1. monoclinic HfO2 in No. 14, complex formed by a Mg dopant on a Hf site and H in an interstitial position (Mg_Hf–H_i), net spin 0 μB at charge +1 and 1 μB at charge 0: DFT (r2SCAN) (remark: one charge is never the lowest (negative U); from an extrapolated curve; such values missed their lab check) energy released on relaxing charge state +1 from the equilibrium geometry of charge state 0 to its own 2.55 eV
2. low quartz (SiO2), complex formed by a Sn dopant on a Si site and a vacant Si site (SnSi–VSi), net spin 0 μB at charge -2 and 1 μB at charge -3: DFT (r2SCAN) (remark: the same atoms are lower as another defect; a lower electronic state was found; it has rearranged away from the named sites; one charge is never the lowest (negative U); an unsure charge correction; such values missed their lab check) energy released on relaxing charge state -2 from the equilibrium geometry of charge state -3 to its own 4.03 eV
3. InP, P interstitial (P_i), net spin 0 μB at charge +3 and 1 μB at charge +2: DFT (r2SCAN) (remark: one charge is never the lowest (negative U); such values missed their lab check) energy released on relaxing charge state +3 from the equilibrium geometry of charge state +2 to its own 0.54 eV, energy released on relaxing charge state +2 from the equilibrium geometry of charge state +3 to its own 0.68 eV
4. rutile SnO2 in P42/mnm, N on O's site, net spin 1 μB at charge +4 and 2 μB at charge +3, in a metastable form at charge +3: hybrid DFT (HSE06) (remark: it has rearranged away from the named sites; the same atoms are lower as another defect; one charge is never the lowest (negative U); from an extrapolated curve; such values missed their lab check) energy released on relaxing charge state +3 from the equilibrium geometry of charge state +4 to its own 0.66 eV, Huang–Rhys S of the final charge state +3 after a vertical transition at the geometry of charge state +4 26
5. bixbyite In2O3 in Ia-3, interstitial F, net spin 2 μB at charge +1 and 1 μB at charge 0: DD-r2SCAN (remark: the same atoms are lower as another defect; from an extrapolated curve; such values missed their lab check) energy released on relaxing charge state +1 from the equilibrium geometry of charge state 0 to its own 0.82 eV, Huang–Rhys S of the final charge state +1 after a vertical transition at the geometry of charge state 0 28
6. cubic ZnS, Ge dopant on a Zn site (GeZn), net spin 1 μB at charge +1 and 0 μB at charge 0: DFT (r2SCAN) (remark: such values missed their lab check) energy released on relaxing charge state +1 from the equilibrium geometry of charge state 0 to its own 0.53 eV, Huang–Rhys S of the final charge state +1 after a vertical transition at the geometry of charge state 0 17, effective harmonic phonon energy of the q = +1 potential energy curve in the +1/0 configuration coordinate diagram 30 meV, energy released on relaxing charge state 0 from the equilibrium geometry of charge state +1 to its own 0.60 eV, Huang–Rhys S of the final charge state 0 after a vertical transition at the geometry of charge state +1 19, effective harmonic phonon energy of the q = 0 potential energy curve in the +1/0 configuration coordinate diagram 30 meV
7. ZnO, complex formed by an Ag dopant on a Zn site and a vacant O site (AgZn–VO), net spin 0 μB at charge +1 and 1 μB at charge 0: DD-r2SCAN (remark: one charge is never the lowest (negative U); from an extrapolated curve; such values missed their lab check) energy released on relaxing charge state 0 from the equilibrium geometry of charge state +1 to its own 1.21 eV, Huang–Rhys S of the final charge state 0 after a vertical transition at the geometry of charge state +1 63
8. A-La2O3, Si dopant on a La site (SiLa), net spin 1 μB at charge 0 and 0 μB at charge -1, in a metastable form at charge 0: hybrid DFT (HSE06) (remark: one charge is never the lowest (negative U); such values missed their lab check) energy released on relaxing charge state 0 from the equilibrium geometry of charge state -1 to its own 1.38 eV, Huang–Rhys S of the final charge state 0 after a vertical transition at the geometry of charge state -1 40, effective harmonic phonon energy of the q = 0 potential energy curve in the 0/-1 configuration coordinate diagram 30 meV, energy released on relaxing charge state -1 from the equilibrium geometry of charge state 0 to its own 1.32 eV, Huang–Rhys S of the final charge state -1 after a vertical transition at the geometry of charge state 0 37, effective harmonic phonon energy of the q = -1 potential energy curve in the 0/-1 configuration coordinate diagram 32 meV
9. ZnTe, H in an interstitial position (H_i), net spin 1 μB at charge 0 and 0 μB at charge -1: DFT (r2SCAN) (remark: one charge is never the lowest (negative U); such values missed their lab check) energy released on relaxing charge state -1 from the equilibrium geometry of charge state 0 to its own 1.60 eV
10. zircon-type ZrSiO4, La dopant on a Zr site (LaZr), net spin 1 μB at charge 0 and 0 μB at charge -1: DD-r2SCAN (remark: such values missed their lab check) energy released on relaxing charge state 0 from the equilibrium geometry of charge state -1 to its own 0.89 eV, Huang–Rhys S of the final charge state 0 after a vertical transition at the geometry of charge state -1 21, effective harmonic phonon energy of the q = 0 potential energy curve in the 0/-1 configuration coordinate diagram 33 meV, energy released on relaxing charge state -1 from the equilibrium geometry of charge state 0 to its own 1.75 eV, Huang–Rhys S of the final charge state -1 after a vertical transition at the geometry of charge state 0 43, effective harmonic phonon energy of the q = -1 potential energy curve in the 0/-1 configuration coordinate diagram 37 meV
11. θ-Al2O3 in No. 12, Si dopant on an Al site (SiAl), on the Al site with 4 O neighbours at a mean 1.77 Å, net spin 1 μB at charge 0 and 0 μB at charge -1: DD-r2SCAN (remark: one charge is never the lowest (negative U); a lower electronic state was found; such values missed their lab check) energy released on relaxing charge state 0 from the equilibrium geometry of charge state -1 to its own 2.07 eV, Huang–Rhys S of the final charge state 0 after a vertical transition at the geometry of charge state -1 28, effective harmonic phonon energy of the q = 0 potential energy curve in the 0/-1 configuration coordinate diagram 69 meV, energy released on relaxing charge state -1 from the equilibrium geometry of charge state 0 to its own 1.78 eV, Huang–Rhys S of the final charge state -1 after a vertical transition at the geometry of charge state 0 23, effective harmonic phonon energy of the q = -1 potential energy curve in the 0/-1 configuration coordinate diagram 71 meV
12. AlSb, N dopant on a Sb site (NSb): r2SCAN+rVV10 with HSE06 band edges (remark: unreliable, as a larger cell changes the relaxation energy greatly) reorganization energy for hole capture by the q = -1 defect 0.12 eV
13. Si, complex formed by a substitutional Al impurity and Cr in an interstitial position (Al_Si–Cr_i), net spin 4 μB at charge +1 and 5 μB at charge 0: DFT (r2SCAN) (remark: such values missed their lab check) energy released on relaxing charge state +1 from the equilibrium geometry of charge state 0 to its own 0.05 eV, Huang–Rhys S of the final charge state +1 after a vertical transition at the geometry of charge state 0 2.1, effective harmonic phonon energy of the q = +1 potential energy curve in the +1/0 configuration coordinate diagram 23 meV, energy released on relaxing charge state 0 from the equilibrium geometry of charge state +1 to its own 0.05 eV, Huang–Rhys S of the final charge state 0 after a vertical transition at the geometry of charge state +1 2.3, effective harmonic phonon energy of the q = 0 potential energy curve in the +1/0 configuration coordinate diagram 24 meV
14. cubic Sc2O3, N dopant on an O site (NO), net spin 0 μB at charge +1 and 1 μB at charge 0: HISS (remark: a lower electronic state was found; such values missed their lab check) energy released on relaxing charge state +1 from the equilibrium geometry of charge state 0 to its own 2.55 eV, energy released on relaxing charge state 0 from the equilibrium geometry of charge state +1 to its own 4.32 eV
15. beta-Si3N4, complex formed by an O dopant on a N site and O in an interstitial position (O_N–O_i), on the N site with 3 Si neighbours at a mean 1.74 Å, net spin 1 μB at charge -2 and 0 μB at charge -3: DFT (r2SCAN) (remark: one charge is never the lowest (negative U); such values missed their lab check) energy released on relaxing charge state -2 from the equilibrium geometry of charge state -3 to its own 1.76 eV, energy released on relaxing charge state -3 from the equilibrium geometry of charge state -2 to its own 1.64 eV
16. beta-Ga2O3 in No. 12, complex formed by a S dopant on an O site and a vacant O site (SO–VO), on the O site with 3 Ga neighbours at a mean 1.91 Å and the O site with 4 Ga neighbours at a mean 2.01 Å, net spin 0 μB at charge +2 and 1 μB at charge +1, in a metastable form at charge +1: DD-r2SCAN (remark: one charge is never the lowest (negative U); from an extrapolated curve; such values missed their lab check) energy released on relaxing charge state +1 from the equilibrium geometry of charge state +2 to its own 0.92 eV, Huang–Rhys S of the final charge state +1 after a vertical transition at the geometry of charge state +2 28